Simulation summary

- (101̄0) surface of fluorinated wurtzite-type ZnO, 11.9 F atoms/nm², reaction Zn(OH)* + F* → Zn vacancy + ZnF(OH)(g) at a top Zn atom (originally bonded to 4 F and 1 O), 1.34 nm² cell: HSE06-D3(BJ)//r2SCAN+rVV10 (remark: not checked against measurements; the surface is metastable, as it has a lower form) etch product desorption energy 2.90 eV
- indium gallium zinc oxide InGaZnO₄ (P2/m), magnesium substituting for zinc (Mg_Zn), with its cations ordered, in its lowest form at each charge: DFT-HSE06 (remark: not checked against measurements) relaxation volume ΔV_rel of the 0 charge state -0.8 Å³, rate of change of formation energy with (001) in-plane biaxial tensile strain at charge 0 -11 meV/%, ∂E_form/∂ε for [100] uniaxial loading with free lateral relaxation, tensile strain positive, charge 0 -6 meV/%
- Ru (P6₃/mmc), open ledge with line direction [11̄00] on the (0001)-oriented surface, unreconstructed, one layer high: DFT-PBEsol (remark: not checked against measurements; not resolved from the numerical error) A in the step energy per length β(w) = β0 + A/w² (w = terrace width) 205 meV Å
- clean m-ZrO₂(1̄11), surface Zr atom (bonded to 7 O; 1.4 Å below the adsorbate-free surface's top heavy atom) beside reacted ClF3 (split into ClF (on O and Zr) and 2 × F (on Zr)), coverage 0.75 per nm²: PBEsol ΔSCF on r2SCAN+rVV10 geometries (remark: its lab check passed, but had no case like this; other products may be lower; less sure for a transition metal in a compound) zirconium 3d5/2 core-electron binding energy shift (ΔCEBE) from the same level in the substrate 0.02 eV